| crystal | space group | system | functional | remark | result |
|---|---|---|---|---|---|
| amorphous oxide of Ga and Zn in the atomic ratio 1:2 | - | O atom (bonded to 1 Ga and 3 Zn; to 4 Zn without the defect; 3.80 Å from the defect) at interstitial H (charge -1; as a hydroxyl; nearest metals Ga at 2.4 Å, Ga at 2.6 Å, Zn at 2.6 Å, Zn at 2.8 Å and Zn at 3.0 Å) | LAK on r²SCAN geometries | such values missed their lab check; a learned potential made the glass; metals trap two of the electrons, and in HSE06 such forms are almost never as stable as charge +1 | ¹⁷O NMR quadrupolar coupling parameter C_Q -1.75 MHz |
| HI on Ru(0001) with 1.9 chd nm⁻² preadsorbed | - | 1.59 nm² cell, chd: 1,3-cyclohexadiene | rev-vdW-DF2 | - | d_min(I–Ru), adsorbate I to surface Ru 2.71 Å; intramolecular I–H bond length of the adsorbed species 1.78 Å |
| hydroxylated m-HfO₂(1̄11), OH_t = 2.3 nm⁻² and OH_br = 2.3 nm⁻² (t = terminal, br = bridging) | - | reaction Co(CO)3(NO) → Co(CO)2(NO)* + CO (neutral ligand's displacement), 1.31 nm² supercell | rev-vdW-DF2//r²SCAN+rVV10 | not checked against measurements; a higher saddle may lie on the way; a more strongly bound state lies off this path | transition-state energy relative to the adsorbed state 1.00 eV; Ea,overall incl. desorption (largest energy increase from any state to a later one) 1.07 eV |
| amorphous InGaZnO₄ slab bearing 6.9 OH per square nanometer of surface | - | loss peak (mostly the O-H stretch of hydrogen-bonded OH bonded to Ga and In; the lower in wavenumber of 2 such) in the infrared difference spectrum (after less before, reacting groups only, field normal to the surface, 20 cm-1 line width) of the step O-SiH2(NEt2)* + H2O → O-SiH2(OH)* + HNEt2 (earlier: SiH2(NEt2)2 binds at O-H and loses NEt2 as HNEt2), 1.2 nm² surface cell | r²SCAN+rVV10 | not checked against measurements; one small patch, and a learned potential made the glass; the product may have lower forms | loss of infrared intensity per cell, expressed as that of a single line of equal height 230 km/mol |
| O_i in a-In-Ga-Zn-O (In:Ga:Zn = 2:1:3) | - | at a site where it rests at charge 0 as a peroxide ion, with O bonded to Ga at 1.91 Å, In at 2.38 Å, and O bonded to Zn at 2.01 Å, Zn at 2.02 Å, Zn at 2.15 Å | HSE06 | a learned potential made the glass; not checked against measurements, and a related check on crystals missed; a single hole may be bound too weakly; one site in one model; includes a lasting rearrangement of the glass | E(1-/2-) - E_VBM 0.64 eV |
| O1 Zn1 | - | platinum on the zinc site, N↑ − N↓ equivalent to 0 μB at q = 0 and 1 μB at q = -1, higher-lying local minimum at q = 0 | HISS | such values missed their lab check | optical ionization energy (vertical) for electron detrapping from charge -1 1.64 eV; vertical emission energy for recombination of a valence band hole with the defect in charge state -1 1.83 eV |
| pristine Re(0001) | - | ordered monolayer of the thiol C4H10S (R-SH → RS* + ½ H2, R = butyl), 5.08 × 10¹⁴ molecules/cm², 1 per cell | rev-vdW-DF2 | not checked against measurements | monolayer formation energy per molecule from the uncoated substrate and the vapor (negative values favorable) -2.23 eV; energy change per unit area on reaction of the gas with the uncoated surface (negative if energy is released) -11.3 eV/nm²; substrate work function before coating 5.28 eV |
| amorphous Ga2O3 | - | Ga atom (bonded to 4 O; 3.97 Å from the defect) at an O vacancy holding one H (charge +1; as H on metal; the missing O was bonded to 3 Ga; nearest metals Ga at 1.8 Å, Ga at 2.2 Å, Ga at 2.3 Å, Ga at 3.1 Å and Ga at 3.6 Å) | r2SCAN | not checked against measurements; a learned potential made the glass; without the cell's charged background, about 0.2 eV higher per unit of positive charge; with the core hole its sign may differ | ΔEB(Ga 1s, initial state) with respect to the pristine-film Ga average 0.41 eV; initial-state contribution to the Ga 1s binding energy shift, referenced to the same atom with no defect present 0.31 eV |
| bare Mo(110) surface | - | band of the C-C stretch of CH bonded to two C and Ru (mixed with the bend of CH bonded to two C and Ru; the higher in wavenumber of 2 such; 2 modes per cell) at the reacting site after the step RuCp2 → Ru(C5H5)* + C5H5*, 1.1 nm² surface cell | PBEsol | such values missed their lab check in r2SCAN+rVV10; the product may have lower forms | intensity-weighted band centre (harmonic) 1352 cm⁻¹ |
| hydroxylated (0001) slab of hexagonal La₂O₃ (OH coverage: 10.0 nm⁻²) | - | surface O atom (bonded to 5 La; 3.2 Å below the adsorbate-free surface's top heavy atom) beside the adsorbed product of the step O-H* + O-Hf(C5H5)(NMe2)2* → (O)2Hf(C5H5)(NMe2)* + HNMe2 (earlier: HfCp(NMe2)3 binds at O-H and loses NMe2 as HNMe2), at a coverage of 0.83/nm² | r²SCAN on r²SCAN+rVV10 geometries | one of several forms of this termination; the surface is metastable, as it has a lower form; the product may have lower forms | Q_Bader of O (ground state) -1.40 e |
| Si-O bond breaking by acid hydrolysis (H₃O⁺, aqueous) in the SiF₃-OSiH₃ cluster model of SiO₂ | - | no further explicit waters, etchant at 1 mol/L, associative path | DLPNO-CCSD(T)/CBS//B3LYP-D4 plus ωB97M-V/SMD solvation | this method missed its lab check; a structure keeps a stray imaginary mode; with so few waters the separated reactants lie too high, so the etchant seems too reactive | ΔG of the reactant complex vs. separated reactants (25 °C) 31.2 kJ mol⁻¹ |
| pre-reaction complex of the gas-phase ligand exchange Nb(CH₃)₂Cl₃ + Al(CH₃)₃ → Nb(CH₃)₃Cl₂ + Al(CH₃)₂Cl | - | singlet spin state | ωB97X-D3(BJ) | - | scissile Nb–Cl bond distance 2.38 Å; Nb-Cl Mayer bond order (bond broken by the reaction) 0.93; scissile Al–C bond distance 1.97 Å; Al-C Mayer bond order (bond broken by the reaction) 1.04; d(Nb–C) for the bond formed by the reaction 4.27 Å; Mayer bond order for the niobium–carbon bond established in the course of the reaction 0.00 |
| In1 P1 | F4̄3m | substitutional Mg on the In site at the In-core 30° Shockley partial, Burgers vector 1/6⟨112⟩, line along ⟨110⟩, glide plane (111), core structure: glide set, with its core atoms paired along the line, one defect per 16.7 Å of line | HSE06 on r²SCAN geometries | not checked against measurements; includes the potential of a charged line, which depends on the cell | charge transition level ε(+1/-1) at the dislocation core, relative to the bulk VBM 1.15 eV |
| the reaction SiH2I2* → SiH2I* + I* on Ni-terminated δ-Ni2Si(100) (axes b < a < c) precovered with 22.9 Ni per nm² | - | 1.05 nm² cell | harmonic transition-state theory on rev-vdW-DF2 | this method missed its lab check on clean surfaces' barriers; the saddle is mainly another motion than the bond's breaking; further bonds break past the saddle | log10 of the reactive uptake coefficient per gas-surface collision at T = 300 °C 0.0 |
| oxygen vacancy near the a-HfO₂/a-In₃GaZn₂O₈ interface | - | 2.8 Å into the amorphous In3GaZn2O8 from interface 2, total charge +2, reaction: H in the O vacancy + H on a nearby anion → the vacancy + H2 | HSE06 | one path at one site in one model; the vacancy has moved by the end; the reactants have a lower arrangement; not checked against measurements | total-energy change from initial to final state 0.57 eV |
| S3 Se1 Zn4 | P4̄3m | ruthenium on the zinc site, ordered alloy, under the most favorable growth conditions for the defect, Δμ_Ru = 0 eV and Δμ_Zn = -0.91 eV relative to the elemental phases | r²SCAN with HSE06 band edges | not checked against measurements | E_form at the VBM (q = +2) 0.49 eV; E_form at the VBM (q = +1) 1.16 eV; E_form at the VBM (q = 0) 2.45 eV; E_form at the VBM (q = -1) 4.52 eV; E_form at the VBM (q = -2) 7.93 eV; midgap formation energy 2.45 eV |
| β-Si₃N₄(0001) with 6.0 NH₂ and 6.0 NH groups per nm², F-substituted at 4.0 NH₂ sites per nm² | - | one impact of a neutral 25 eV Ar atom, θi = 0°, aimed at a spot 0.1 Å from the highest-lying Si atom, trajectory line 0.54 Å from H lying 0.8 Å above the top and 0.95 Å from N lying at the top, T = 0 K, depth counted down from the host's highest atom, negative above it | r²SCAN molecular dynamics | the total energy wasn't well conserved; one trajectory, not a mean | PE gain (t = 184.4 fs) 8.01 eV; PE gain (t = 265.3 fs) 5.77 eV |
| amorphous oxide of Ga and Zn in the atomic ratio 1:1 | - | Zn atom (bonded to 4 O; 3.74 Å from the defect) at an O vacancy holding two H (charge +2; as one H on metal and a hydroxyl; the missing O was bonded to 2 Ga and 1 Zn; nearest metals Zn at 1.7 Å, Ga at 1.8 Å, Ga at 3.0 Å, Ga at 3.1 Å and Ga at 3.6 Å) | LAK on r²SCAN geometries | such values missed their lab check; a learned potential made the glass; includes a lasting rearrangement of the glass | ⁶⁷Zn quadrupole coupling C_Q (eQV_zz/h) 29.1 MHz |
| Si dangling bond back-bonded to three Si atoms near the HfO₂/Si(001) interface | - | 0.7 Å into the Si from interface 2, the lower (001) face of Si against HfO2, total charge 0, reaction: Si-Cl + H2O → Si-OH + HCl | r2SCAN | one path at one site in one model; an end point may not be fully relaxed; more than one step, with one saddle converged; not checked against measurements | energy of the activated complex (ref. charge-neutral passivated site alone and free H₂O) 1.27 eV |
| the product complex of the gas-phase ligand exchange HfF4 + SiCl(CH3)3 → HfClF3 + SiF(CH3)3 | - | singlet | ωB97M-V//ωB97X-D3(BJ) | not checked against measurements | enthalpy relative to the separated reactants at 298 K -81.8 kJ mol⁻¹ |
| CHCHCHCHC* dissociation into CHCHCHC* and CH* on Pt(111) | - | - | rev-vdW-DF2 | not checked against measurements | surface reaction energy ΔE, each adsorbate in its own cell 0.06 eV |
| the aqueous cleavage of the Ta-O bond of TaO(OH)2-OTaO(OH)2 (a cluster model of Ta2O5) by HF | - | no further explicit waters, etchant at 1 mol/L, a path on which the metal first binds the new group | ωB97M-V/SMD//B3LYP-D4 | this method missed its lab check; includes the metal's uptake of water; the metal may hold too few waters; forms with a further bridge, which can be much lower, were left out | electronic energy ΔE of the prereaction complex referenced to the free reactants -37.2 kJ mol⁻¹; electronic energy of TS1 (Ta–F bond formation and H transfer) relative to the separated reactants -44.6 kJ mol⁻¹; relative electronic energy of the intermediate with the bond uncleaved and a new ligand other than water at the metal center (separated reactants = 0) -110.5 kJ mol⁻¹; ΔE(TS2, Ta–O cleavage) relative to separated reactants -42.8 kJ mol⁻¹; ΔE_elec of the product complex vs. separated reactants -51.7 kJ mol⁻¹ |
| short-circuited W(110)/Hf₀.₅Zr₀.₅O₂(001)/W(110) capacitor with a polar Pca2_1 film | - | 8 cation planes thick, ordered alloy, bcc W strained to fit the film, abrupt single-domain model, polarization counted from cubic fluorite, with Mo in place of the metal of the electrode's first plane at its top interface, at the top electrode | PBEsol on r²SCAN+rVV10 geometries | the same calculation in r2SCAN+rVV10 missed its lab check; includes any change in the interface's bonding | electron barrier change ΔΦn upon polarization switching (away from the electrode minus toward it) 0.00 eV |
| pristine GaN(101̄0) | - | ordered monolayer of the thiol C11H22S (R-SH → RS* + H*, R = undec-10-enyl, H* on a surface anion), 3.04 × 10¹⁴ molecules/cm², 1 per cell | rev-vdW-DF2 | this kind of calculation missed its lab check | monolayer thickness (top atom of the uncoated surface to top atom of the molecules, excluding H) 9.0 Å |
| the reaction AlH(CH3)2Cl* → AlH(CH3)2* + Cl* on Al/Cu-terminated θ-CuAl2(101) | - | - | RPBE//rev-vdW-DF2 | a bond is so stretched that an adsorbate may be little more than its pieces | energy barrier for the surface reaction from the adsorbed initial state 0.28 eV |
| regular Si-Si bond plus S near the Si₄O₅N₂-on-Si(001) interface | - | within non-crystalline Si₄O₅N₂, 0.1 Å from interface no. 2 | TASK | one site in one model; one charge is only metastable; the passivant doesn't stay bonded at the defect; includes a wider rearrangement of the stack; the same calculation in HSE06 missed its lab check | 0/-1 CTL with respect to the VBM of Si 2.07 eV; 0/-2 CTL with respect to the VBM of Si 1.49 eV |
| amorphous oxide of In and Zn in the atomic ratio 1:1 | - | In atom (neighbours O at 2.07, 2.08, 2.12, 2.14 and 2.18 Å; nearest metal Zn at 3.00 Å; 4.43 Å from the defect) at an O vacancy holding one H (charge 0; as H on metal; the missing O was bonded to 2 In and 1 Zn; nearest metals Zn at 1.9 Å, In at 2.1 Å, In at 2.9 Å, In at 3.2 Å and In at 3.4 Å) | HSE06 on r²SCAN geometries | not checked against measurements; a learned potential made the glass; it may ionize in a larger cell; this method's Ga and In couplings were 30 to 70% too small in two measured radicals; the isotropic part lacks core polarization; this form is never the stable one in HSE06 | isotropic hyperfine interaction with the indium-115 nucleus 113 MHz; principal ¹¹⁵In hyperfine coupling constant of least magnitude 110 MHz; principal ¹¹⁵In hyperfine coupling constant of intermediate magnitude 110 MHz; A_max(¹¹⁵In) (hyperfine principal value of largest magnitude) 120 MHz |
| gaseous HfF4(NH3) | - | name: amminetetrafluorohafnium | binary-encounter-Bethe (BEB) theory on G0W0 levels//ωB97X-D3(BJ) | not checked against measurements | peak value of the total electron ionisation cross-section Q_ion 11.4 Å²; electron kinetic energy at the ionisation cross-section peak (E_peak) 106 eV |
| Si2 W1 | I4/mmm | rhodium on the silicon site | r2SCAN | - | net Bader charge of rhodium -0.87 e; magnetic moment on the Rh atom 0 Bohr magnetons; defect relaxation volume 4.9 Å^3; minimum Rh-Si distance 2.47 Å; minimum Rh-W distance 2.67 Å |
| a free-standing (110) film of 6 cation layers cut from rutile (P42/mnm) TiO2 | - | 2×1 cell, bare, doped with 1 Ta for Ti and 1 N for O per 38 Å² cell, dopants in the second cation layer | LDA on r²SCAN+rVV10 geometries | not checked against measurements | solution energy (taking up monoclinic TaON and giving off rutile TiO2) 0.523 eV per Ta; doping-induced change in the vacuum level difference (dopant-side surface minus opposite surface) 0.11 eV |
| sapphire (Al₂O₃) | - | yttrium–yttrium defect pair (Y_Al–Y_Al), charge +2, spin 1, about C1 symmetry, nucleus: O with 3 Al at 1.87 to 2.02 Å, with the most spin | HSE06 | - | net p-electron spin within the atom's projector augmented-wave sphere 0.574 electrons |
| Al1 N1 | - | hydrogen–scandium defect pair (Hᵢ–Sc_Al), N↑ − N↓ equivalent to 0 μB at q = +1 and 1 μB at q = 0, higher-lying local minimum at q = 0 | HISS | one charge is never the lowest (negative U); such values missed their lab check | vertical emission energy for radiative electron capture at charge state +1 0.36 eV; optical ionization energy (vertical) for electron detrapping from charge 0 2.48 eV; vertical emission energy for recombination of a valence band hole with the defect in charge state 0 4.13 eV; vertical optical transition energy for hole ionization at q = +1 6.26 eV |